Calculated properties

Formula  Space group  Case  Functional  Result
chromium(II,III) fluoride  C2/c  V_F[0] defect, site 8f at 0.13 0.22 0.68, F-rich  r²SCAN+U  change of net moment 1 μB
VCr2AlB4 (vanadium chromium aluminum boride)  Pmmm  (001)-oriented surface, Al-terminated, with Cr beneath  r2SCAN meta-GGA  work function 3.64 eV